{"formula": "CaO6SrTi2", "sg": "Fm-3m", "xc": "r²SCAN", "remark": "doubtful: the cell and its end members may not have kept one structure", "mixing enthalpy with respect to Pm-3m SrTiO3 and Pm-3m CaTiO3 [meV/atom]": 2.748}